{"compound": "Fe1 Ga1 Mn1", "space_group": "Pnma, orthorhombic", "method": "r²SCAN+rVV10", "adhesion energy per unit area on Zn(0001) calculated with r2SCAN+rVV10 [J/m^2]": 2.34, "Zn(0001) interface energy σ_int from r2SCAN+rVV10 [J/m^2]": 0.19, "r2SCAN+rVV10 wetting ratio with Zn(0001)": 1.968}
{"compound": "Hg1 Ni2 Se3", "space_group": "P-3m1, trigonal", "method": "r²SCAN+rVV10", "adhesion energy per unit area on Zn(0001) calculated with r2SCAN+rVV10 [J/m^2]": 0.97, "Zn(0001) interface energy σ_int from r2SCAN+rVV10 [J/m^2]": 0.11, "r2SCAN+rVV10 wetting ratio with Zn(0001)": 0.819}
{"compound": "CuZn3", "space_group": "P63/mmc", "method": "r²SCAN+rVV10", "adhesion energy per unit area on Zn(0001) calculated with r2SCAN+rVV10 [J/m^2]": 1.82, "Zn(0001) interface energy σ_int from r2SCAN+rVV10 [J/m^2]": 0.03, "r2SCAN+rVV10 wetting ratio with Zn(0001)": 1.532}
{"compound": "Ti2GaC MAX phase", "space_group": "P6_3/mmc, hexagonal", "method": "r²SCAN+rVV10", "adhesion energy per unit area on Zn(0001) calculated with r2SCAN+rVV10 [J/m^2]": 3.36, "r2SCAN+rVV10 wetting ratio with Zn(0001)": 2.822}